Calculated properties

Task: estimate the r2SCAN result for the (103) surface of CuAg5 (space group P4/mmm).
Answer: surface energy γ 0.98 J/m2